Relaxed structures from a DFT study of Ru(cyclo[CH2CHCHCHCHCH])(PhEt) adsorbed on Ru(10-11)

They can include metastable forms and reference structures, such as a clean host or a free molecule. Learned potentials proposed many of the starting structures, and made any amorphous part.

A slab (C14H17Ru97), relaxed in rev-vdW-DF2 with the first 48 atoms held:
128
Lattice="12.7002 0 0 -2.2867 12.4927 0 0 0 25" pbc="T T F"
Ru -0.196 1.928 6
Ru 6.154 1.928 6
Ru 1.54 4.01 6
Ru 7.89 4.01 6
Ru 3.275 6.092 6
Ru 9.625 6.092 6
Ru -1.339 8.174 6
Ru 5.011 8.174 6
Ru 0.396 10.256 6
Ru 6.746 10.256 6
Ru 2.132 12.338 6
Ru 8.482 12.338 6
Ru 2.401 1.528 6.343
Ru 8.751 1.528 6.343
Ru 4.136 3.61 6.343
Ru 10.486 3.61 6.343
Ru -0.478 5.692 6.343
Ru 5.872 5.692 6.343
Ru 1.257 7.774 6.343
Ru 7.607 7.774 6.343
Ru 2.993 9.856 6.343
Ru 9.343 9.856 6.343
Ru -1.622 11.938 6.343
Ru 4.728 11.938 6.343
Ru 4.419 1.61 8.058
Ru 10.769 1.61 8.058
Ru -0.196 3.692 8.058
Ru 6.154 3.692 8.058
Ru 1.54 5.774 8.058
Ru 7.89 5.774 8.058
Ru 3.275 7.856 8.058
Ru 9.625 7.856 8.058
Ru -1.339 9.939 8.058
Ru 5.011 9.939 8.058
Ru 0.396 12.021 8.058
Ru 6.746 12.021 8.058
Ru 0.665 1.21 8.401
Ru 7.015 1.21 8.401
Ru 2.401 3.292 8.401
Ru 8.751 3.292 8.401
Ru 4.136 5.374 8.401
Ru 10.486 5.374 8.401
Ru -0.478 7.456 8.401
Ru 5.872 7.456 8.401
Ru 1.257 9.539 8.401
Ru 7.607 9.539 8.401
Ru 2.993 11.621 8.401
Ru 9.343 11.621 8.401
Ru 2.66 1.285 10.14
Ru 9.025 1.302 10.148
Ru 10.759 3.388 10.145
Ru -0.21 5.47 10.133
Ru 6.152 5.459 10.14
Ru 9.616 9.628 10.15
Ru -1.352 11.7 10.139
Ru 4.41 3.388 10.155
Ru 1.542 7.537 10.181
Ru 7.879 7.547 10.15
Ru 3.266 9.627 10.15
Ru 5.007 11.713 10.151
Ru 5.25 0.909 10.473
Ru 11.642 0.903 10.479
Ru 0.674 2.974 10.485
Ru 6.996 2.98 10.482
Ru 2.389 5.043 10.493
Ru 8.74 5.069 10.481
Ru 4.124 7.134 10.483
Ru 10.517 7.143 10.5
Ru -0.477 9.216 10.489
Ru 5.857 9.221 10.484
Ru 1.234 11.306 10.466
Ru 7.598 11.312 10.472
Ru 7.325 0.961 12.138
Ru 9.045 3.047 12.146
Ru 10.764 5.12 12.146
Ru 6.179 7.192 12.143
Ru 1.573 9.333 12.138
Ru 7.896 9.284 12.143
Ru 3.317 11.359 12.12
Ru 9.6 11.361 12.135
Ru 0.924 0.965 12.179
Ru 2.675 3 12.202
Ru 4.421 5.132 12.184
Ru -0.185 7.204 12.217
Ru 9.882 0.589 12.422
Ru 5.324 2.676 12.423
Ru 11.597 2.687 12.41
Ru 7.004 4.748 12.422
Ru 8.737 6.836 12.428
Ru 4.198 8.942 12.422
Ru 10.449 8.913 12.411
Ru 5.884 11.014 12.428
Ru 3.652 0.557 12.504
Ru 0.636 4.702 12.465
Ru 2.544 6.889 12.549
Ru -0.483 10.991 12.469
Ru 2.401 4.814 14.055
H 1.053 9.346 14.074
C 1.166 8.217 14.169
C 0.942 1.713 14.255
C 2.253 2.4 14.307
C 0.835 0.292 14.367
C -0.054 7.48 14.4
C 3.415 1.495 14.5
H 0.064 2.313 14.549
H -0.94 8.125 14.534
C -0.288 11.927 14.506
C 2.456 7.734 14.59
H 10.273 12.364 14.631
C 3.305 0.077 14.677
H 3.249 8.486 14.734
H 2.361 10.899 14.83
H 6.15 0.454 14.918
H 4.321 1.978 14.882
H 2.236 3.207 15.133
H -0.722 5.548 15.139
H -0.444 10.99 15.064
C -0.013 6.345 15.421
C 2.537 6.521 15.388
C 2.084 11.787 15.429
C 1.367 5.772 15.71
C 5.641 0.047 15.808
H 3.472 6.348 15.936
H 1.607 11.395 16.349
H 4.061 11.857 16.302
H -0.401 6.757 16.378
H 5.436 0.876 16.503
H 1.406 5.144 16.607

A slab (C14H17Ru97), relaxed in rev-vdW-DF2 with the first 48 atoms held:
128
Lattice="12.7002 0 0 -2.2867 12.4927 0 0 0 25" pbc="T T F"
Ru -0.196 1.928 6
Ru 6.154 1.928 6
Ru 1.54 4.01 6
Ru 7.89 4.01 6
Ru 3.275 6.092 6
Ru 9.625 6.092 6
Ru -1.339 8.174 6
Ru 5.011 8.174 6
Ru 0.396 10.256 6
Ru 6.746 10.256 6
Ru 2.132 12.338 6
Ru 8.482 12.338 6
Ru 2.401 1.528 6.343
Ru 8.751 1.528 6.343
Ru 4.136 3.61 6.343
Ru 10.486 3.61 6.343
Ru -0.478 5.692 6.343
Ru 5.872 5.692 6.343
Ru 1.257 7.774 6.343
Ru 7.607 7.774 6.343
Ru 2.993 9.856 6.343
Ru 9.343 9.856 6.343
Ru -1.622 11.938 6.343
Ru 4.728 11.938 6.343
Ru 4.419 1.61 8.058
Ru 10.769 1.61 8.058
Ru -0.196 3.692 8.058
Ru 6.154 3.692 8.058
Ru 1.54 5.774 8.058
Ru 7.89 5.774 8.058
Ru 3.275 7.856 8.058
Ru 9.625 7.856 8.058
Ru -1.339 9.939 8.058
Ru 5.011 9.939 8.058
Ru 0.396 12.021 8.058
Ru 6.746 12.021 8.058
Ru 0.665 1.21 8.401
Ru 7.015 1.21 8.401
Ru 2.401 3.292 8.401
Ru 8.751 3.292 8.401
Ru 4.136 5.374 8.401
Ru 10.486 5.374 8.401
Ru -0.478 7.456 8.401
Ru 5.872 7.456 8.401
Ru 1.257 9.539 8.401
Ru 7.607 9.539 8.401
Ru 2.993 11.621 8.401
Ru 9.343 11.621 8.401
Ru 9.022 1.304 10.1
Ru 10.788 3.38 10.103
Ru -0.207 5.469 10.136
Ru 1.535 7.542 10.145
Ru 3.255 9.615 10.138
Ru 5.009 11.679 10.11
Ru 2.656 1.315 10.165
Ru 4.429 3.369 10.204
Ru 6.19 5.452 10.168
Ru 7.87 7.553 10.153
Ru 9.609 9.65 10.165
Ru -1.369 11.718 10.17
Ru 8.778 5.075 10.449
Ru 5.245 0.898 10.463
Ru 11.603 0.907 10.499
Ru 0.678 2.984 10.508
Ru 7.015 2.982 10.472
Ru 2.413 5.032 10.501
Ru 4.146 7.124 10.479
Ru 10.479 7.171 10.475
Ru -0.491 9.239 10.474
Ru 5.863 9.219 10.482
Ru 1.23 11.321 10.48
Ru 7.587 11.334 10.508
Ru 7.197 0.831 12.119
Ru 9.142 3.16 12.101
Ru 10.774 5.152 12.122
Ru -0.183 7.227 12.143
Ru 1.55 9.274 12.146
Ru 7.904 9.282 12.148
Ru 3.277 11.355 12.113
Ru 0.957 0.965 12.179
Ru 4.457 5.163 12.155
Ru 6.205 7.215 12.151
Ru 9.62 11.371 12.196
Ru 2.732 3.085 12.27
Ru 3.524 0.541 12.418
Ru 0.634 4.793 12.405
Ru 2.374 6.838 12.417
Ru 8.766 6.853 12.42
Ru 4.106 8.908 12.409
Ru 10.48 8.903 12.424
Ru 5.829 10.925 12.418
Ru -0.474 10.973 12.427
Ru 9.795 0.6 12.548
Ru 11.668 2.694 12.542
Ru 5.343 2.529 12.574
Ru 7.139 4.697 12.59
Ru 7.894 2.277 13.878
C 11.194 0.192 14.207
C 12.1 1.352 14.233
C 3.745 5.133 14.22
C 5.066 5.691 14.285
H 9.388 11.674 14.306
H 0.477 1.112 14.366
C 3.474 3.695 14.419
C 6.239 4.87 14.549
H 2.902 5.809 14.476
H 5.148 6.768 14.49
C 4.681 2.869 14.589
C 9.858 0.301 14.736
C 11.6 2.618 14.708
C 6.009 3.436 14.713
H 1.384 3.718 14.914
H 7.062 11.864 15.007
H 4.541 1.9 15.072
H -0.359 3.337 15.06
H 2.323 1.254 15.204
H 7.031 5.323 15.159
C 9.326 1.551 15.288
C 2.33 3.434 15.404
H 6.663 2.917 15.462
H 9.88 3.662 15.477
C 10.343 2.662 15.555
C 2.248 2.027 15.988
H 8.674 1.365 16.16
H 2.453 4.151 16.242
H 1.297 1.883 16.52
H 10.67 2.573 16.615
H 3.059 1.848 16.71

A slab (C14H17Ru97), relaxed in rev-vdW-DF2 with the first 48 atoms held:
128
Lattice="12.7002 0 0 -2.2867 12.4927 0 0 0 25" pbc="T T F"
Ru -0.196 1.928 6
Ru 6.154 1.928 6
Ru 1.54 4.01 6
Ru 7.89 4.01 6
Ru 3.275 6.092 6
Ru 9.625 6.092 6
Ru -1.339 8.174 6
Ru 5.011 8.174 6
Ru 0.396 10.256 6
Ru 6.746 10.256 6
Ru 2.132 12.338 6
Ru 8.482 12.338 6
Ru 2.401 1.528 6.343
Ru 8.751 1.528 6.343
Ru 4.136 3.61 6.343
Ru 10.486 3.61 6.343
Ru -0.478 5.692 6.343
Ru 5.872 5.692 6.343
Ru 1.257 7.774 6.343
Ru 7.607 7.774 6.343
Ru 2.993 9.856 6.343
Ru 9.343 9.856 6.343
Ru -1.622 11.938 6.343
Ru 4.728 11.938 6.343
Ru 4.419 1.61 8.058
Ru 10.769 1.61 8.058
Ru -0.196 3.692 8.058
Ru 6.154 3.692 8.058
Ru 1.54 5.774 8.058
Ru 7.89 5.774 8.058
Ru 3.275 7.856 8.058
Ru 9.625 7.856 8.058
Ru -1.339 9.939 8.058
Ru 5.011 9.939 8.058
Ru 0.396 12.021 8.058
Ru 6.746 12.021 8.058
Ru 0.665 1.21 8.401
Ru 7.015 1.21 8.401
Ru 2.401 3.292 8.401
Ru 8.751 3.292 8.401
Ru 4.136 5.374 8.401
Ru 10.486 5.374 8.401
Ru -0.478 7.456 8.401
Ru 5.872 7.456 8.401
Ru 1.257 9.539 8.401
Ru 7.607 9.539 8.401
Ru 2.993 11.621 8.401
Ru 9.343 11.621 8.401
Ru 2.671 1.293 10.145
Ru 9.037 1.286 10.122
Ru -0.194 5.463 10.125
Ru 1.533 7.553 10.121
Ru 3.269 9.632 10.135
Ru 9.619 9.625 10.147
Ru 4.411 3.378 10.152
Ru 10.76 3.382 10.187
Ru 6.141 5.467 10.163
Ru 7.893 7.529 10.162
Ru -1.34 11.704 10.15
Ru 5.002 11.704 10.15
Ru 11.616 0.89 10.45
Ru 5.281 0.907 10.489
Ru 0.645 2.985 10.47
Ru 7.013 2.98 10.484
Ru 2.404 5.071 10.465
Ru 8.73 5.055 10.525
Ru 4.144 7.146 10.489
Ru 10.484 7.1 10.497
Ru -0.478 9.224 10.47
Ru 5.865 9.202 10.493
Ru 1.256 11.308 10.474
Ru 7.601 11.303 10.477
Ru 0.963 0.942 12.13
Ru 7.332 0.963 12.136
Ru 2.669 3.019 12.114
Ru -0.172 7.243 12.129
Ru 1.546 9.314 12.137
Ru 7.935 9.308 12.127
Ru 3.294 11.377 12.148
Ru 9.647 11.381 12.138
Ru 9.029 3.027 12.218
Ru 4.351 5.09 12.169
Ru 10.849 5.142 12.307
Ru 6.213 7.241 12.259
Ru 3.529 0.571 12.417
Ru 9.877 0.579 12.41
Ru 5.261 2.584 12.421
Ru 0.694 4.756 12.415
Ru 2.351 6.866 12.431
Ru 10.489 8.93 12.413
Ru 4.114 8.954 12.434
Ru -0.483 10.993 12.437
Ru 5.869 11.012 12.417
Ru 11.65 2.606 12.493
Ru 8.865 6.893 12.47
Ru 6.959 4.696 12.562
Ru 8.934 4.799 14.067
C 3.912 6.275 14.059
C 4.935 7.333 14.126
C -0.641 4.743 14.21
H 0.526 4.689 14.286
C 4.28 4.896 14.31
H 2.891 6.565 14.441
C 6.316 7.01 14.44
H 6.948 9.872 14.403
C 11.542 3.373 14.486
C 5.667 4.541 14.529
H 4.571 8.314 14.514
C 6.673 5.571 14.563
H 3.511 4.207 14.671
H -0.904 6.861 14.682
H -0.42 2.645 14.887
H 5.881 3.588 15.021
H 8.21 7.784 15.09
C 10.231 3.327 15.166
C -1.042 5.875 15.163
H 9.807 2.334 15.343
H 7.482 5.377 15.33
C 7.143 7.912 15.352
C 6.813 9.396 15.401
C 10.24 5.709 15.641
H 5.782 9.595 15.729
C 9.776 4.402 15.985
H -0.359 5.866 16.044
H 7.496 9.914 16.089
H 9.83 6.555 16.202
H 7.028 7.499 16.377
H 9.028 4.234 16.766

A slab (C14H17Ru97), relaxed in rev-vdW-DF2 with the first 48 atoms held:
128
Lattice="12.7002 0 0 -2.2867 12.4927 0 0 0 25" pbc="T T F"
Ru -0.196 1.928 6
Ru 6.154 1.928 6
Ru 1.54 4.01 6
Ru 7.89 4.01 6
Ru 3.275 6.092 6
Ru 9.625 6.092 6
Ru -1.339 8.174 6
Ru 5.011 8.174 6
Ru 0.396 10.256 6
Ru 6.746 10.256 6
Ru 2.132 12.338 6
Ru 8.482 12.338 6
Ru 2.401 1.528 6.343
Ru 8.751 1.528 6.343
Ru 4.136 3.61 6.343
Ru 10.486 3.61 6.343
Ru -0.478 5.692 6.343
Ru 5.872 5.692 6.343
Ru 1.257 7.774 6.343
Ru 7.607 7.774 6.343
Ru 2.993 9.856 6.343
Ru 9.343 9.856 6.343
Ru -1.622 11.938 6.343
Ru 4.728 11.938 6.343
Ru 4.419 1.61 8.058
Ru 10.769 1.61 8.058
Ru -0.196 3.692 8.058
Ru 6.154 3.692 8.058
Ru 1.54 5.774 8.058
Ru 7.89 5.774 8.058
Ru 3.275 7.856 8.058
Ru 9.625 7.856 8.058
Ru -1.339 9.939 8.058
Ru 5.011 9.939 8.058
Ru 0.396 12.021 8.058
Ru 6.746 12.021 8.058
Ru 0.665 1.21 8.401
Ru 7.015 1.21 8.401
Ru 2.401 3.292 8.401
Ru 8.751 3.292 8.401
Ru 4.136 5.374 8.401
Ru 10.486 5.374 8.401
Ru -0.478 7.456 8.401
Ru 5.872 7.456 8.401
Ru 1.257 9.539 8.401
Ru 7.607 9.539 8.401
Ru 2.993 11.621 8.401
Ru 9.343 11.621 8.401
Ru 2.67 1.304 10.14
Ru 4.41 3.384 10.144
Ru 10.762 3.379 10.139
Ru -0.195 5.468 10.148
Ru 6.144 5.452 10.149
Ru 1.528 7.548 10.147
Ru 7.87 7.525 10.142
Ru 3.269 9.634 10.138
Ru -1.331 11.709 10.128
Ru 9.045 1.3 10.161
Ru 9.602 9.635 10.156
Ru 5 11.693 10.169
Ru 5.288 0.888 10.477
Ru 11.628 0.893 10.481
Ru 0.659 2.98 10.478
Ru 7.019 2.972 10.471
Ru 2.396 5.067 10.472
Ru 8.728 5.051 10.471
Ru 4.155 7.153 10.488
Ru 10.456 7.156 10.475
Ru -0.507 9.226 10.482
Ru 5.894 9.212 10.488
Ru 1.247 11.309 10.478
Ru 7.594 11.314 10.51
Ru 0.972 0.956 12.14
Ru 7.298 0.976 12.123
Ru 2.691 3.042 12.14
Ru 9.073 3.079 12.139
Ru 4.398 5.107 12.137
Ru 10.821 5.113 12.117
Ru -0.169 7.202 12.138
Ru 1.539 9.288 12.141
Ru 3.234 11.369 12.148
Ru 6.129 7.205 12.201
Ru 7.844 9.236 12.227
Ru 9.671 11.403 12.185
Ru 3.526 0.596 12.42
Ru 5.241 2.667 12.402
Ru 11.657 2.698 12.405
Ru 0.675 4.754 12.425
Ru 2.392 6.833 12.419
Ru 4.083 8.926 12.398
Ru 10.521 8.924 12.428
Ru -0.479 11.001 12.423
Ru 7.027 4.718 12.48
Ru 8.87 6.786 12.499
Ru 9.995 0.654 12.552
Ru 5.804 10.959 12.585
Ru 7.903 11.082 13.963
C 7.415 0.821 14.239
C 6.286 7.965 14.301
C 7.621 8.603 14.322
C 8.731 1.416 14.384
C 6.131 6.552 14.397
H 8.784 2.509 14.516
C 7.272 5.656 14.495
C 8.754 7.668 14.516
C 5.028 11.851 14.501
H 6.563 1.455 14.551
H 5.431 8.592 14.588
H 3.967 11.545 14.581
H 5.149 6.158 14.677
C 8.597 6.254 14.674
H 9.858 4.522 14.785
H 11.458 6.505 14.871
H 9.681 8.118 14.891
C 9.81 0.641 14.986
H 7.099 4.702 15.021
H 7.674 9.448 15.09
H 10.729 1.178 15.24
C 9.638 5.417 15.399
C 7.227 11.922 15.737
C 10.946 6.108 15.765
C 5.776 11.47 15.793
H 5.709 10.388 15.997
H 11.632 5.388 16.235
H 9.157 5.041 16.324
H 10.791 6.936 16.473
H 7.836 11.756 16.635
H 5.267 11.969 16.649

A slab (C14H17Ru97), relaxed in rev-vdW-DF2 with the first 48 atoms held:
128
Lattice="12.7002 0 0 -2.2867 12.4927 0 0 0 25" pbc="T T F"
Ru -0.196 1.928 6
Ru 6.154 1.928 6
Ru 1.54 4.01 6
Ru 7.89 4.01 6
Ru 3.275 6.092 6
Ru 9.625 6.092 6
Ru -1.339 8.174 6
Ru 5.011 8.174 6
Ru 0.396 10.256 6
Ru 6.746 10.256 6
Ru 2.132 12.338 6
Ru 8.482 12.338 6
Ru 2.401 1.528 6.343
Ru 8.751 1.528 6.343
Ru 4.136 3.61 6.343
Ru 10.486 3.61 6.343
Ru -0.478 5.692 6.343
Ru 5.872 5.692 6.343
Ru 1.257 7.774 6.343
Ru 7.607 7.774 6.343
Ru 2.993 9.856 6.343
Ru 9.343 9.856 6.343
Ru -1.622 11.938 6.343
Ru 4.728 11.938 6.343
Ru 4.419 1.61 8.058
Ru 10.769 1.61 8.058
Ru -0.196 3.692 8.058
Ru 6.154 3.692 8.058
Ru 1.54 5.774 8.058
Ru 7.89 5.774 8.058
Ru 3.275 7.856 8.058
Ru 9.625 7.856 8.058
Ru -1.339 9.939 8.058
Ru 5.011 9.939 8.058
Ru 0.396 12.021 8.058
Ru 6.746 12.021 8.058
Ru 0.665 1.21 8.401
Ru 7.015 1.21 8.401
Ru 2.401 3.292 8.401
Ru 8.751 3.292 8.401
Ru 4.136 5.374 8.401
Ru 10.486 5.374 8.401
Ru -0.478 7.456 8.401
Ru 5.872 7.456 8.401
Ru 1.257 9.539 8.401
Ru 7.607 9.539 8.401
Ru 2.993 11.621 8.401
Ru 9.343 11.621 8.401
Ru 9.014 1.31 10.115
Ru 10.792 3.386 10.096
Ru -0.203 5.468 10.136
Ru 1.537 7.544 10.145
Ru 7.874 7.552 10.149
Ru 3.256 9.616 10.138
Ru 5.01 11.679 10.116
Ru 2.657 1.302 10.162
Ru 4.419 3.368 10.163
Ru 6.171 5.454 10.164
Ru 9.609 9.653 10.167
Ru -1.37 11.716 10.168
Ru 5.251 0.897 10.472
Ru 11.598 0.906 10.498
Ru 0.663 2.98 10.499
Ru 7.003 2.979 10.518
Ru 2.419 5.048 10.489
Ru 8.762 5.074 10.463
Ru 4.153 7.117 10.486
Ru 10.478 7.169 10.472
Ru -0.493 9.238 10.47
Ru 5.868 9.213 10.488
Ru 1.231 11.314 10.474
Ru 7.584 11.339 10.511
Ru 7.193 0.818 12.132
Ru 9.172 3.164 12.095
Ru 4.441 5.124 12.148
Ru 10.802 5.164 12.124
Ru -0.172 7.223 12.137
Ru 1.55 9.279 12.142
Ru 7.906 9.286 12.148
Ru 3.27 11.342 12.118
Ru 0.966 0.965 12.177
Ru 2.692 3.019 12.152
Ru 6.211 7.22 12.155
Ru 9.615 11.37 12.192
Ru 3.523 0.535 12.422
Ru 0.671 4.785 12.408
Ru 2.382 6.838 12.408
Ru 8.787 6.865 12.416
Ru 4.108 8.895 12.413
Ru 10.487 8.906 12.424
Ru 5.827 10.923 12.422
Ru -0.478 10.972 12.426
Ru 11.688 2.704 12.532
Ru 9.795 0.603 12.562
Ru 5.308 2.561 12.598
Ru 7.148 4.728 12.61
Ru 7.911 2.317 13.851
C 11.199 0.272 14.247
C 12.158 1.39 14.233
C 4.572 4.987 14.269
H 0.534 1.11 14.353
C 4.386 3.543 14.434
C 5.93 5.496 14.423
H 9.345 11.74 14.356
H 3.35 3.203 14.595
H 3.758 5.632 14.633
H 6.045 6.582 14.561
C 11.732 2.687 14.696
C 9.88 0.455 14.799
C 6.972 4.66 14.93
H 4.214 0.917 15.024
C 5.419 2.697 14.96
H -0.171 3.369 15.012
H 7.052 12.047 15.103
C 9.408 1.736 15.329
C 6.701 3.291 15.346
H 7.865 5.144 15.335
H 10.058 3.827 15.438
C 10.478 2.812 15.546
H 5.862 0.687 15.606
C 5.016 1.394 15.621
H 8.787 1.593 16.228
H 7.125 2.972 16.306
H 10.811 2.742 16.605
C 4.523 1.613 17.058
H 3.651 2.284 17.077
H 4.229 0.657 17.514
H 5.307 2.063 17.686
